{"compound": "Na4CuPdF8", "space_group": "P-1, no. 2", "method": "HSE06", "largest spin moment on one atom [μB]": 0.814}
{"compound": "La2FeAlO6", "space_group": "R-3, no. 148", "system": "biaxially strained by +1.5% in the (0001) plane", "method": "PBE", "remark": "not the ground state", "largest spin moment on one atom [μB]": 3.794, "energy relative to the unstrained cell [meV/atom]": 5.774, "mean in-plane stress, positive in tension [GPa]": 5.137}
{"compound": "SrCo4BiO7", "space_group": "Cmc2_1, no. 36", "method": "r2SCAN", "largest spin moment on one atom [μB]": 2.590}
{"compound": "NbNi12Ga3", "space_group": "P4/mmm, no. 123", "method": "PBE", "largest spin moment on one atom [μB]": 0.300}
{"compound": "Cd2CrO4", "space_group": "Fmmm, no. 69", "method": "PBEsol", "remark": "not the ground state", "largest spin moment on one atom [μB]": 1.456}
{"compound": "TiVO4", "space_group": "Cm, no. 8", "system": "biaxially strained by -1.2% in the (010) plane", "method": "PBEsol+U", "largest spin moment on one atom [μB]": 1.039}
{"compound": "K4CoGe2O7", "space_group": "P-1, no. 2", "method": "r2SCAN", "largest spin moment on one atom [μB]": 2.630}
{"compound": "HfTi2VO8", "space_group": "Pmmm, no. 47", "system": "[001] axis strained uniaxially by +2%", "method": "PBEsol", "largest spin moment on one atom [μB]": 0.791}
{"compound": "NiBrI", "space_group": "R3m, no. 160", "system": "under biaxial strain of +2% in the (0001) plane, other dimensions fixed", "method": "LDA", "largest spin moment on one atom [μB]": 1.222}
{"compound": "Cu2Ta2O7", "space_group": "C2, no. 5", "method": "LDA+U", "largest spin moment on one atom [μB]": 0.710}
{"compound": "PrLiOS", "space_group": "P4/nmm, no. 129", "method": "r2SCAN", "largest spin moment on one atom [μB]": 1.842}
{"compound": "AuCu3V4O12", "space_group": "R-3", "method": "PBE+U", "largest spin moment on one atom [μB]": 1.070}